Calculated properties

1. rock-salt EuTe (space group Fm-3m): DFT (r2SCAN) (remark: the same as its TO mode, since it is a metal in this method) LO phonon frequency at Γ 110 1/cm; vs measured: EuTe (phase not stated): zone-centre LO phonon = 145 cm⁻¹ (1.8 K, resonant Raman scattering)
2. perovskite KMgF3 (space group Pm-3m): revPBE (remark: the highest of several) LO phonon frequency at Γ 488 1/cm
3. delafossite LaCuO2 (space group R-3m): HSEsol (remark: the highest of several in any direction) LO phonon frequency at Γ 720 1/cm
4. rocksalt EuS: BEEF-vdW (remark: the same as its TO mode, since it is a metal in this method) LO phonon frequency at Γ 177 1/cm; vs measured: zone-centre LO phonon = 266.5 cm⁻¹ (cubic, IR measurement)
5. spinel ZnCr2S4 (space group Fd-3m): PBE+U (remark: the highest of several) LO phonon frequency at Γ 376 1/cm
6. BiCu3S3 (space group P212121): HSE06+D3 (remark: the highest of several in any direction) LO phonon frequency at Γ 364 1/cm
7. europium fluoride (EuF2) (space group Fm-3m): BLYP (remark: the same as its TO mode, since it is a metal in this method) LO phonon frequency at Γ 155 1/cm; vs measured: zone-centre LO phonon = 347 cm⁻¹ (fluorite, 298 K)
8. platinum selenide (PtSe2) (space group P-3m1): r²SCAN0 (remark: it relaxed far from the starting structure; the highest of several in any direction) LO phonon frequency at Γ 248 1/cm
9. Rb2ZrF6 (space group P-3m1): PBE0 (remark: the highest of several in any direction) LO phonon frequency at Γ 578 1/cm
10. LiNiPO4 (space group Pnma): PBE+U (remark: the highest of several in any direction) LO phonon frequency at Γ 1127 1/cm
11. tarapacaite (K2CrO4): DFT (r2SCAN) (remark: the highest of several in any direction) LO phonon frequency at Γ 994 1/cm
12. chalcopyrite ZnGeP2: BLYP (remark: the highest of several in any direction) LO phonon frequency at Γ 353 1/cm
13. xenotime TmPO4: PBE+D3 (remark: the highest of several in any direction) LO phonon frequency at Γ 1160 1/cm
14. scheelite-type BaWO4: r²SCAN0 (remark: the highest of several in any direction) LO phonon frequency at Γ 935 1/cm
15. gahnite (ZnAl2O4): revPBE (remark: the highest of several) LO phonon frequency at Γ 776 1/cm
16. rocksalt EuSe: AM05 (remark: the same as its TO mode, since it is a metal in this method) LO phonon frequency at Γ 147 1/cm; vs measured: zone-centre LO phonon = 182 cm⁻¹ (face centered cubic)
17. 2H-WSe2: hybrid DFT (HSE06) (remark: the highest of several in any direction) LO phonon frequency at Γ 319 1/cm
18. cubic SiP2O7 (space group Pa-3): PBE+D3 (remark: the highest of several) LO phonon frequency at Γ 1305 1/cm
19. rocksalt CoO (space group Fm-3m): r²SCAN+U (remark: the mean of the levels into which its lower symmetry splits it; with HSE06's ε∞) LO phonon frequency at Γ 583 1/cm; vs measured: zone-centre LO phonon = 542 cm⁻¹ (NaCl structure)
20. cadmium oxide (CdO) (space group Fm-3m): vdW-DF2 (remark: the same as its TO mode, since it is a metal in this method) LO phonon frequency at Γ 210 1/cm; vs measured: zone-centre LO phonon = 527 cm⁻¹ (cubic)
21. scheelite-type CaMoO4 (space group I41/a): r²SCAN+D3 (remark: the highest of several in any direction) LO phonon frequency at Γ 921 1/cm
22. zinc oxide (ZnO): revPBE (remark: the highest of several in any direction) LO phonon frequency at Γ 509 1/cm; vs measured: zone-centre LO phonon = 575 cm⁻¹ (A1, approximate, 0.2-0.8 at.% Mn-implanted, annealed at 700 °C, Raman scattering)
23. RbCoF3 (space group Pm-3m): DFT (r2SCAN) (remark: the highest of several; with PBEsol+U's ε∞) LO phonon frequency at Γ 466 1/cm
24. trigonal Li2ZrF6: HSEsol (remark: the highest of several in any direction) LO phonon frequency at Γ 643 1/cm
25. Mg3Al2Si3O12 (space group Ia-3d): r²SCANh (remark: the highest of several) LO phonon frequency at Γ 1072 1/cm
26. sanmartinite (ZnWO4): B3LYP (remark: the highest of several in any direction) LO phonon frequency at Γ 902 1/cm
27. xenotime HoPO4: BLYP (remark: the highest of several in any direction) LO phonon frequency at Γ 1117 1/cm
28. BiTeI (space group P3m1): r²SCANh (remark: the highest of several in any direction) LO phonon frequency at Γ 155 1/cm
29. rutile MgF2 (space group P42/mnm): PBE+D3 (remark: the highest of several in any direction) LO phonon frequency at Γ 601 1/cm
30. rocksalt AgF: OFR2 (remark: the same as its TO mode, since it is a metal in this method) LO phonon frequency at Γ 193 1/cm; vs measured: zone-centre LO phonon = 9.6 THz (NaCl structure)
31. NdGaO3 (space group Pnma): B3LYP (remark: the highest of several in any direction) LO phonon frequency at Γ 620 1/cm
32. terbium manganese oxide (TbMnO3) (space group Pnma): PBE+D3 (remark: the highest of several in any direction) LO phonon frequency at Γ 666 1/cm